a 4-atom Ti cluster on monolayer MoTe2, lowest heaped or upright form | r2SCAN+rVV10 | shortest Ti-Ti distance in the cluster: 2.50 Å | shortest bond length to surface Te: 2.66 Å | qB(cluster): 1.99 e | sum of the Hirshfeld spin moments of the cluster atoms: 5.2 Bohr magnetons | metal–support adhesion energy of the whole cluster, with the free cluster held in its adsorbed shape (positive if bound): 4.85 eV